{"compound": "Cd3Be2S4Te", "space_group": "R3m", "method": "HISS+SOC", "calculated lowest direct bandgap [eV]": 1.962}
{"compound": "MgYNi4", "space_group": "#216", "method": "DFT-r2SCAN", "lowest zone-center optical phonon frequency (negative if imaginary) [cm-1]": 151.6}